[transition-state theory on rev-vdW-DF2//r2SCAN+rVV10] methylated amorphous SiO2 (a model of SiOCH), with 2.8 Si-CH3 and 1.4 OH per nm², reaction O-[C3H9Si]* + Ru(EtCp)2 → O-Ru(EtCp)* + [C3H9Si]EtCp (Ru(EtCp)2 = bis(ethylcyclopentadienyl)ruthenium) at a full inhibitor layer of hexamethyldisilazane (bound by SiMe3(NHSiMe3) + H* → SiC3H9* + SiC3H11N; 0.7 per nm²), 1.45 nm² cell, gas at 10 Pa (remark: not checked against measurements; from a constrained structure, not a true saddle; one patch of a glass that a learned potential made; the slab may have a lower form; with estimated vibrations): log10 of the surface reaction rate constant relative to the adsorbed state, k in s⁻¹, T = 250 °C = -28.0
[r2SCAN+rVV10] heterostructure of monolayer Bi₂Se₃ on polar monolayer α-In₂Se₃, 1×1 on 1×1 cells, the polar layer strained to fit, the polar layer's dipole towards Bi2Se3, which lies on its fourfold side (remark: not checked against measurements): calculated band gap = 0.52 eV
[r2SCAN+rVV10//rev-vdW-DF2] elementary step SiCl₃CH₃* → SiCl₂CH₃* + Cl* on Si-terminated MoSi₂(101̄1) (hexagonal phase) (remark: not checked against measurements): ΔE_rxn (species adsorbed separately) = -0.81 eV
[r2SCAN+rVV10] zinc-blende AlSb, H_Sb center: number of unpaired electrons in the +2 charge state = 0.0, number of unpaired electrons in the 0 charge state = 0.0, number of unpaired electrons in the -1 charge state = 1, number of unpaired electrons in the -2 charge state = 0.0, μ_H in the PAW sphere at defect charge state q = -1 = 0.00 μ_B
[HSE06 on r2SCAN geometries] amorphous Ga2O3, O atom (bonded to 3 Ga; 3.77 Å from the defect) (the higher in coupling of 2 such) at interstitial H (charge +1; as a hydroxyl; nearest metals Ga at 2.5 Å, Ga at 2.7 Å, Ga at 2.8 Å, Ga at 2.8 Å and Ga at 2.8 Å) (remark: such values missed their lab check; a learned potential made the glass): C_Q(¹⁷O) = 6.42 MHz
[LAK on r2SCAN geometries] amorphous InGaZnO4, O atom (bonded to 3 In; 3.21 Å from the defect) at an O vacancy holding one H (charge -1; as H on metal; the missing O was bonded to 3 In and 1 Zn; nearest metals Zn at 1.6 Å, In at 2.0 Å, In at 2.3 Å, In at 2.5 Å and Ga at 3.6 Å) (remark: such values missed their lab check; a learned potential made the glass; metals trap two of the electrons, and in HSE06 such forms are almost never as stable as charge +1): C_Q(¹⁷O) = 4.40 MHz
[harmonic transition-state theory on r2SCAN+rVV10//rev-vdW-DF2] the reaction C6H6* → cyclo[CCHCHCHCHCH]* + H* on Rh(111) (remark: the same calculation in rev-vdW-DF2 missed its lab check on barriers; the slab's lower magnetic state isn't used): log10 of the forward rate coefficient in s⁻¹ at 200 °C = 3.2, log10 of the forward rate coefficient in s⁻¹ at 300 °C = 5.1, log10 of the forward rate coefficient in s⁻¹ at 400 °C = 6.4, base-10 logarithm of the per-site reverse rate constant in s⁻¹ at 300 °C and unit coverages = 8.5, log10 γ at 300 °C, γ = reaction probability per gas-surface collision = 0.0
[RPBE ΔSCF on r2SCAN+rVV10 geometries] Ir(111), with a quarter layer of O in fcc hollows (2×2), O atom (bonded to C) of intact adsorbed CO, coverage 0.98 per nm² (remark: not checked against measurements): O 1s binding energy shift relative to O bonded to C in gas-phase CO (work function of the adsorbate-free surface added) = -5.00 eV
[r2SCAN + transition-state theory with r2SCAN vibrations] adsorbed atomic Si on Rh/Si-terminated RhSi(100) (B20 structure), ideal cut, lowest-energy termination (remark: this method missed its lab check on pure metals' adatoms): log₁₀[D/(cm² s⁻¹)] of the defect itself at 300 °C in the slower of two perpendicular surface directions = -8.0, common logarithm of the thickness–diffusivity product δD (cm³/s) for surface mass transport at 100 °C, stoichiometric crystal, slower of two perpendicular surface directions = -33.9, common logarithm of the thickness–diffusivity product δD (cm³/s) for surface mass transport at 300 °C, stoichiometric crystal, slower of two perpendicular surface directions = -25.2, common logarithm of the thickness–diffusivity product δD (cm³/s) for surface mass transport at 400 °C, stoichiometric crystal, slower of two perpendicular surface directions = -22.8
[CCSD(T)//ωB97X-D3(BJ)] gaseous CdMe, name: methylcadmium (remark: not checked against measurements): ionisation energy (vertical) = 7.10 eV, adiabatic ionization energy = 7.05 eV, electron affinity (vertical) = 0.88 eV, electron affinity (adiabatic) = 0.98 eV, VDE (anion) = 1.02 eV
[PBEsol] β-Si₃N₄ (P6₃/m, hexagonal), Br hopping between interstitial positions, path: the lowest for long-range travel along one line, charge +1 (remark: not checked against measurements): lowest principal value of the elastic dipole difference, saddle point minus orientation-averaged ground state (positive = expansive) = -11.5 eV, intermediate principal value of the saddle-point elastic dipole tensor relative to the orientation-averaged ground state (positive = expansive) = -0.2 eV, maximum eigenvalue of the elastic dipole difference P_saddle − ⟨Pgs⟩, with ⟨ ⟩ the average over orientations (positive = expansive) = 6.0 eV
[r2SCAN] amorphous Ga-Zn oxide (Ga:Zn = 1:1), Ga atom (neighbours O at 1.83, 1.84 and 1.96 Å; nearest metal Zn at 3.01 Å; 1.69 Å from the defect) with the most spin in its sphere at an O vacancy (charge +1; the missing O was bonded to 1 Ga and 2 Zn; nearest metals Ga at 1.7 Å, Zn at 2.0 Å, Zn at 2.1 Å, Zn at 2.9 Å and Zn at 3.8 Å) (remark: a learned potential made the glass; this form is never the stable one in HSE06): s-orbital spin population in the atom's PAW sphere = 0.117 electrons, p-orbital spin population in the atom's PAW sphere = 0.116 electrons, spin-up minus spin-down d occupation in the atom's PAW sphere = 0.004 electrons
[ωB97M-V/SMD//B3LYP-D4 with 12 explicit outer waters plus a DLPNO-CCSD(T) correction found without them] ligand-exchange equilibrium [Hf(OH)₄(H₂O)₂] + C₂H₅NO₂ ⇌ [Hf(C₂H₄NO₂)(OH)₃(H₂O)₂] + H₂O in water, ligand, in any protonation state: acetohydroxamate (remark: not checked against measurements, and ωB97M-V/SMD's mean absolute error on binding constants is 1.8 log units): log_10 K (25 °C) = 8.1
[rev-vdW-DF2//PBE0-D3(BJ)] gas-phase reaction AlF2I → AlFI + F (remark: not checked against measurements): ΔH_298K of reaction = 633.2 kJ mol⁻¹
[HISS] missing O atom near the interface of amorphous HfO₂ with amorphous InGa₃Zn₂O₈, 0.7 Å into the amorphous InGa3Zn2O8 from interface 1 (remark: one site in one model; one charge is only metastable; the glass itself may hold the carrier; a nearby site is lower; a lower state of another sort isn't counted; includes a wider rearrangement of the stack; a lower structure may be missing; the same calculation in HSE06 missed its lab check): +2/+1 trap level above the valence band edge of amorphous InGa₃Zn₂O₈ = 4.43 eV
[HSE06] an O vacancy with 2 N in place of 2 O beside it near the interface of amorphous HfO2 on amorphous In2O3, 1.3 Å into the amorphous In2O3 from interface 1 (remark: one site in one model): total spin magnetisation in charge state +3 = 1 μ_B, Hirshfeld spin moment of the N atom carrying the most spin, charge state +3 = 0.54 μ_B
[ωB97M-V//r2SCAN+rVV10] fluorinated α-Al₂O₃(0001), θ(F) = 10.2 nm⁻², ligand transfer F* + HCl → Cl* + HF, which hands Cl to a top Al atom (originally bonded to 2 O and 2 F), 1.37 nm² cell (remark: r2SCAN+rVV10 missed its lab check on barriers; no saddle was found; the starting site has a lower form): reaction barrier with respect to the adsorbed reactant = 0.54 eV, maximum energy climb along the path through desorption, from any state to a later one = 0.54 eV
[PBEsol] layered hexagonal (held flat) Al0.75Sc0.25N with Zn on 12.5% of the cation sites and compensating vacancies on 4.17% of the N sites, stress-free, one quasi-random Al30Sc12Zn6N46 cell (remark: not checked against measurements): cell length a = 3.425 Å, c lattice parameter = 4.281 Å
[ωB97M-V//r2SCAN+rVV10] clean, unfunctionalized surface of amorphous HfO₂, (dimethylamino)trimethylsilane adsorbed, 1.19 nm² cell (remark: not checked against measurements; one patch of a glass that a learned potential made): molecular ΔE_ads (negative for binding) = -1.91 eV
[PBEsol] 4H-SiC(0001) with 1 ML of OH atop the surface Si atoms, band of the Si-O stretch of OH bonded to Si (mixed with the motion of the slab's own bonds; the lower in wavenumber of 2 such; 11 modes per cell), 1.0 nm² cell (remark: not checked against measurements; an idealized termination; rough, from few k-points): sum of the two in-plane components of the infrared intensity per cell = 290 km/mol
[CCSD(T)//ωB97X-D3(BJ)] gas-phase dissociative electron attachment e⁻ + RuCpH → RuH⁻ + Cp (remark: not checked against measurements; some of this molecule's thresholds have a large triples correction): thermochemical reaction threshold ΔE(0 K) = 3.34 eV
[a collision-limit estimate on PBE0-D3(BJ) with Lindemann falloff] gas-phase reaction AlHCl2 → AlCl2 + H (remark: not checked against measurements): lg(k_upper / s⁻¹) at 300 °C, 100 Pa of N₂ = -17.4
[ωB97M-V/SMD//B3LYP-D4] attack of HF₂⁻(aq) that breaks the Sn–O bond of Sn(OH)₃-OSi(OH)₃ (a cluster representing tin silicate), 3 further explicit waters, etchant at 1 mol/L, a path on which the metal first binds the new group (remark: this method missed its lab check; the metal has fewer neighbors than in many solids, so may react far more easily than its film; the metal may hold too few waters; ωB97M-V's barriers on metals are below measured ones; forms with a further bridge, which can be much lower, were left out): Gibbs free energy barrier at 25 °C (largest rise from the reactants or any preceding minimum) = 52.1 kJ mol⁻¹, log10(k_Eyring/s⁻¹) per bond at 25 °C with 1 mol/L etchant = 3.7
[B2GP-PLYP-D3(BJ)//ωB97X-D3(BJ)] the gas-phase dissociative ionization e⁻ + ZrF4(AsH3) → ZrF3(AsH3)⁺ + F + 2 e⁻ (remark: not checked against measurements): thermochemical reaction threshold ΔE(0 K) = 12.93 eV
[r2SCAN+rVV10] Si0.5Ge0.5(100)-(2×1), with one Cl on each dimer atom, etch step (*Si)GeCl3 + HCl(g) → *SiH + GeCl4(g) (HCl breaking the last Ge-Si back bond; once the site has reacted with 2 Cl2), at a site where one Ge atom starts bonded to Cl at 2.17, Cl at 2.17, Cl at 2.17, Si at 2.52 Å, 1.22 nm² cell (remark: includes the strain of a crowded layer; one random arrangement of the alloy): Si-H distance of the newly formed bond in the product = 1.47 Å
[r2SCAN ΔSCF on r2SCAN+rVV10 geometries] Si(100)-(2×1) with the dangling bond of every dimer atom saturated by one H, F atom (in C5H3F6O2; bonded to C; one of 6 alike) of reacted hexafluoroacetylacetone (enol) (turned into C5H3F6O2 (with H from the slab, on Si)), coverage 0.85 per nm² (remark: its lab check passed, but had no case like this; other products may be lower): BE(F 1s) relative to E_vac of the surface prior to adsorption (single-line experimental calibration) = 692.78 eV
[LAK + Landauer transport] bcc W(110)/S/bcc W(110) junction with 7 S atoms per nm², listed from the bottom up, close-packed rows parallel (remark: the same calculation in r2SCAN missed its lab check on sharp joins of pure metals; an idealized interface): Sharvin-corrected specific resistance = 1.83 fΩ m², average electron reflection coefficient = 56.0 %, ballistic Landauer conductance per unit area = 0.3064 ×10¹⁵ S/m²
[B2GP-PLYP-D3(BJ)//ωB97X-D3(BJ)] gaseous AlCl2, name: aluminium dichloride (remark: not checked against measurements): ionisation energy (vertical) = 8.81 eV, electron affinity (vertical) = 1.74 eV, electron affinity (adiabatic) = 2.25 eV, VDE (anion) = 2.76 eV
[PBE0-D3(BJ)//ωB97X-D3(BJ)] gas-phase Pt(CO)(NH₃)⁺ production via e⁻ + Pt(CO)₂(NH₃) → Pt(CO)(NH₃)⁺ + CO + 2e⁻ (remark: not checked against measurements): thermochemical reaction threshold ΔE(0 K) = 8.61 eV
[LDA] (Bi, Ta) co-doped rutile TiO₂ with 1 Bi and 1 Ta on Ti sites in 8 formula units, lowest arrangement found, stress-free, space group Cm, the ideal rutile cell's axes a ≤ b, single domain at 0 K and fixed strain (remark: the same calculation in r2SCAN+rVV10 missed its lab check; the cell is polar, so this may be a frozen ferroelectric's response; undoped rutile TiO2 comes out much too soft): mean zero-frequency dielectric permittivity ε(0) = 67.2, zero-frequency relative permittivity along a = 65.9, static permittivity εb = 65.9, static dielectric constant along c = 69.9
[r2SCAN+rVV10] Ru (0001), bare, reaction Hf(NMe2)4 → C8H23HfN4* + H* (by C-H scission; Hf(NMe2)4 = tetrakis(dimethylamido)hafnium) at a full inhibitor layer of thiophene (bound by thiophene → C4H4S*; 2.5 per nm²), 1.57 nm² cell (remark: not checked against measurements): transition-state energy relative to the separated reactants = -0.55 eV, energy barrier with respect to the adsorbed state = 0.48 eV, ETS(inhibited) − ETS(uninhibited), each at its best site = 3.02 eV, reaction energy from the separated reactants to the adsorbed products = -0.74 eV
[ωB97M-V//ωB97X-D3(BJ)] the gas-phase dissociation MgClBr⁻ → MgCl + Br⁻ (remark: not checked against measurements): D(0 K) = 1.88 eV